According to r²SCAN, AgPd2H3 (Immm) has a cell volume per atom of 9.3 Å³ per atom.